Calculated properties

Task: estimate the HSE06 result for S1 Se1 Ti1 (P3m1, no. 156) (lattice fixed to that of SnSSe).
Answer: calculated direct gap Eg,dir 0.932 eV

Q: What does LDA give for Ge8 S2 Se5 Te1 (Pm, no. 6)?
A: The calculated E_gap is 0.6 eV.